First-principles data

formula; system; method; remark; log10 of the prefactor of the reaction from the adsorbed state in s⁻¹ (250 °C); log10 of the rate constant of the reaction from the adsorbed state in s⁻¹ (250 °C)
clean W(110); reaction imidazole → C3H3N2* + H* (by C-H scission), 1.13 nm² supercell, gas pressure 10 Pa; transition-state theory on r2SCAN+rVV10; "this method missed its lab check on sticking probabilities; a lower path may exist"; 13.4; 4.8